First-principles data

Within DFT-r2SCAN, interstitial hydrogen in amorphous indium magnesium oxide (In:Mg = 5:1) (charge -1, with H bonded to In at 1.86 Å, In at 1.99 Å, and 2.35 Å from the nearest O) (remark: a learned potential made the glass; this method's wavenumbers just missed their lab check) is found to have a largest harmonic wavenumber of the hydrogen vibrations of 1424 cm^-1 and a net Bader charge of H of -0.46 e. interstitial hydrogen in amorphous indium silicon oxide (In:Si = 5:1) (charge -1, with H bonded to In at 1.85 Å, In at 1.88 Å, and 2.54 Å from the nearest O) was studied in DFT-r2SCAN (remark: a learned potential made the glass; this method's wavenumbers just missed their lab check), where its largest harmonic wavenumber of the hydrogen vibrations equals 1602 cm^-1 and its net Bader charge of H equals -0.43 e.